Within r2SCAN meta-GGA, the (10-12) facet of YAlSi2 (P-3m1, No. 164) (Al termination above YSi2) is found to have an outer atoms move out from slab middle (Al) of -0.28 Å. Within r2SCAN meta-GGA, the (11-20) surface of CaZn2F6 (P-31m) (ending in 2 F over F) is found to have an outer atoms move out from slab middle (F) of -0.12 Å. Within r2SCAN meta-GGA, the (001) surface of CuRu2O6 (P42/mnm) (ending in RuO2 over CuO2) is found to have an outer atoms move out from slab middle (Ru) of -0.08 Å. Within r2SCAN meta-GGA, the (010) facet of Sr2InAlS5 (Cmc21, No. 36) (InS termination above S) is found to have an outer atoms move out from slab middle (S) of 0.10 Å and an outer atoms move out from slab middle (In) of -0.45 Å. The (001) facet of DyFe2Ge2 (I4/mmm, No. 139) (a half-occupied layer of Dy termination above Ge) was studied in r2SCAN meta-GGA, where its outer atoms move out from slab middle (Dy) equals -0.37 Å. Within r2SCAN meta-GGA, the (010) facet of RuAsTe (P21/c, No. 14) (As termination above Te) is found to have an outer atoms move out from slab middle (As) of -0.01 Å. Within r2SCAN meta-GGA, the (001) facet of ordered BeTe0.6Se0.4 (I-4m2, No. 119) (a half-occupied layer of Be termination above Se, Be and Te) is found to have an outer atoms move out from slab middle (Be) of -1.13 Å. Within r²SCAN+rVV10, the (0001) facet of BaAuP (P63/mmc, No. 194) (a half-occupied layer of AuP termination above Ba) is found to have an outer atoms move out from slab middle (Au) of -0.03 Å and an outer atoms move out from slab middle (P) of -0.36 Å. Within r²SCAN+U, the (010) facet of Rb2Mn(SO4)2·6H2O (P21/c, No. 14) (O termination above H) is found to have an outer atoms move out from slab middle (O) of -0.04 Å. The (100) facet of MgHfRhIr (F-43m, No. 216) (a half-occupied layer of RhIr termination above MgHf) was studied in r2SCAN meta-GGA, where its outer atoms move out from slab middle (Rh) equals -0.26 Å and its outer atoms move out from slab middle (Ir) equals -0.24 Å. Within r2SCAN meta-GGA, the (001) facet of IrVO5 (C2/c, No. 15) (a half-occupied layer of Ir termination above O) is found to have an outer atoms move out from slab middle (Ir) of -0.58 Å. The (10-1) facet of Cs2KRh(CN)6 (P21/c, No. 14) (N termination above CN and CN) was studied in r2SCAN meta-GGA, where its outer atoms move out from slab middle (N) equals -0.22 Å. Within r2SCAN meta-GGA, the (201) surface of Er2Pd2In (P4/mbm) (ending in Pd over Er) is found to have an outer atoms move out from slab middle (Pd) of -0.19 Å. The (111) facet of Tb3InN (Pm-3m, No. 221) (a half-occupied layer of N termination above Tb3In) was studied in r2SCAN meta-GGA, where its outer atoms move out from slab middle (N) equals -0.44 Å. Within r2SCAN meta-GGA, the (010) facet of EuMoO4F (P21/c, No. 14) (O termination above O) is found to have an outer atoms move out from slab middle (O) of -0.09 Å. Within r²SCAN+rVV10, the (010) facet of K3AsS4 (Pnma, No. 62) (K termination above S) is found to have an outer atoms move out from slab middle (K) of -0.18 Å.